Simulation summary

At the LDA level, BaSrScBiO6 (R3) (remark: doubtful: it includes the strain energy of another functional's geometry) shows a ΔH_mix relative to Ba2ScBiO6 (R-3) and Sr2ScBiO6 (R-3) of 10.70 meV atom⁻¹.